DFT results

formula  space group  method  E_f [eV atom⁻¹]
ScZrRu  Ima2, #46  r²SCAN  -0.4